| Crystal | Case | Method | Remark | Result |
|---|---|---|---|---|
| hydroxyl-terminated m-HfO2 (-111), 2.3 terminal plus 2.3 bridging OH per nm², at a HCl coverage of 6.1 per nm² | simulation cell with a 1.31 nm² cross-section parallel to the surface | r²SCAN+rVV10 | - | mean atoms-in-molecules (AIM) charge by Bader partitioning for added Cl with Hf coordination number 1 -0.70 e; d(Cl-Hf), mean for added Cl bonded to 1 Hf 2.564 Å |
| F adsorbed on clean Si(100)-p(2×2) with tilted dimers, 6.8 atoms/nm² | simulation cell with a 1.18 nm² cross-section parallel to the surface | r²SCAN+rVV10 | - | mean atoms-in-molecules (AIM) charge by Bader partitioning for added F with Si coordination number 1 -0.87 e; d(F-Si), mean for added F bonded to 1 Si 1.601 Å |
| initially bare a-InGaZnO4 after replacement of 3.4 O/nm² with Br (2 Br per O replaced) | simulation cell with a 1.16 nm² cross-section parallel to the surface | r²SCAN+rVV10 | a rebuilt layer, which a real surface needn't reach; one patch of a glass that a learned potential made | mean atoms-in-molecules (AIM) charge by Bader partitioning for added Br with Ga coordination number 1 -0.51 e; d(Br-Ga), mean for added Br bonded to 1 Ga 2.278 Å |
| initially bare bixbyite In2O3(111), after adsorbing 1.7 HCl per nm² | 1.78 nm² cell | r²SCAN+rVV10 | - | mean atoms-in-molecules (AIM) charge by Bader partitioning for added H with O coordination number 1 0.58 e; d(H-O), mean for added H bonded to 1 O 0.964 Å |
| otherwise bare amorphous Al2O3 slab carrying 2.7 adsorbed HF per nm² | simulation cell with a 1.11 nm² cross-section parallel to the surface | r²SCAN+rVV10 | a rebuilt layer, which a real surface needn't reach; one patch of a glass that a learned potential made | mean atoms-in-molecules (AIM) charge by Bader partitioning for added H with O coordination number 1 0.62 e; d(H-O), mean for added H bonded to 1 O 0.965 Å |
| α-cristobalite SiO2(101) precovered with 4.9 F/nm², with a further 1.2 HF/nm² adsorbed | simulation cell with a 1.63 nm² cross-section parallel to the surface | r²SCAN+rVV10 | a rebuilt layer, which a real surface needn't reach | mean atoms-in-molecules (AIM) charge by Bader partitioning for added F with Si coordination number 1 -0.87 e; d(F-Si), mean for added F bonded to 1 Si 1.573 Å |
| initially bare GaN(10-10), after adsorbing 6.1 HCl per nm² | 0.99 nm² cell | r²SCAN+rVV10 | - | mean atoms-in-molecules (AIM) charge by Bader partitioning for added Cl with Ga coordination number 1 -0.61 e; d(Cl-Ga), mean for added Cl bonded to 1 Ga 2.154 Å |
| initially bare Si0.5Ge0.5(100), with buckled dimers (p(2×2)), after adsorbing 0.8 HCl per nm² | 1.23 nm² cell | r²SCAN+rVV10 | one random arrangement of the alloy | mean atoms-in-molecules (AIM) charge by Bader partitioning for added Cl with Si coordination number 1 -0.78 e; d(Cl-Si), mean for added Cl bonded to 1 Si 2.079 Å |